Computed values

Crystal & Space group & Case & Functional & Remark & Result \\
\hline
Y$_3$TlZnAs$_3$P & R3m, rhombohedral & - & rev-vdW-DF2 & - & hole mass (harmonic mean over directions) 0.804 m_e \\
RuIr & R$\bar{3}$m, rhombohedral & - & r2SCAN & - & density of states within about 0.2 eV of the Fermi level 0.880 states/eV per atom; mean Fermi velocity 7.134 10⁵ m/s \\
half-Heusler LiInSn & - & lead on the indium site (PbIn), 1/8 substitution & LAK & doubtful: it includes the strain energy of another functional's geometry & substitution energy 0.84 eV \\
GeSiN$_2$O & Cm, monoclinic & - & PET-OMat-S (machine-learned potential) & - & volume 13.2 Å³/atom \\